Calculated properties

K2SeF6 in P-3m1; r²SCAN with independent particles and HSE06's gap, where absorption reaches 1 per μm (remark: by direct transitions alone, 0.48 eV above the indirect gap); photon energy at which absorption reaches 1 per μm 5.73 eV
KNbO2F2 in P2_1/m, gap: HSE06, wavelength: 589, thickness: 500; r²SCAN+rVV10 with independent particles and HSE06's gap; electronic permittivity by independent particles 2.90